DFT results

According to r²SCAN, monoclinic AlNbO₄ has a static relative permittivity of 12.4. Measurements on it find a static permittivity of 12 (ceramic, microwave frequency).
At the r2SCAN+U, with HSE06's ε∞ level, monoclinic Gd₂CuMnO₆ (P2₁/m, no. 11) shows a static relative permittivity of 19.3.